| compound | space group | functional | result |
|---|---|---|---|
| orthorhombic C2H6MnO6S | Fddd | HSE | theoretical E_gap 6.42 eV |
| orthorhombic Sr5YZn6 | Cmmm | r²SCAN | absorption cross section per particle volume (C_abs/V) for a small sphere immersed in water, 400 to 700 nm 29 μm²/μm³; absorption cross section per particle volume (C_abs/V) for a small sphere immersed in water, 700 to 1350 nm 7.8 μm²/μm³ |
| orthorhombic RbPtUS3 | Cmcm | r²SCAN | saturation magnetisation μ_0M_s 0.11 T; degree of spin polarisation at the Fermi energy 39 % |
| rhombohedral LiTl2MoCl6 | R-3m | r2SCAN+U+rVV10 | cell volume per atom 24.5 Å³/atom |